First-principles data

Ba₂Ca₈ZnCd (I4/mmm) by HSE => enthalpy of formation -0.06 eV atom⁻¹
CdPb4S5 (Immm) by r²SCAN => enthalpy of formation -0.69 eV atom⁻¹
La₂InGa (P4/mmm) by PBEsol+D3(BJ) (remark: doubtful: it includes the strain energy of another functional's geometry) => enthalpy of formation -0.51 eV atom⁻¹
Na₂Au₂Se₃S (Amm2) by r²SCAN => enthalpy of formation -0.57 eV atom⁻¹
BaPdInGa (R3m) by r2SCAN+SOC => enthalpy of formation -0.61 eV atom⁻¹
HfGeO₄ (I4̄m2) by LDA (remark: doubtful: it includes the strain energy of another functional's geometry) => enthalpy of formation -2.82 eV atom⁻¹
InGa₃PSbAs₂ (Pmm2) by vdW-DF3-opt1 => enthalpy of formation -0.23 eV atom⁻¹
AlTaW₄ (Cmmm) by PET-OMAD-S (machine-learned potential) => enthalpy of formation -0.02 eV atom⁻¹